Simulation summary

Task: estimate the PBEsol ΔSCF on r2SCAN geometries result for a vanadium-on-Si substitution paired with a F interstitial in 4H-silicon carbide (P6_3mc, hexagonal) (4H polytype, charge 0, on the Si site with 4 C at 1.89 to 1.90 Å, atom: V with 1 F at 1.90 Å and 4 C at 1.94 to 1.99 Å, part of the defect) (remark: such values missed their lab check, which had only other elements; less sure, as charge may have moved towards the hole).
Answer: core-level V 2p binding-energy shift (relative to vanadium (V, which isn't a vacancy) on Si's site at charge +1) -0.30 eV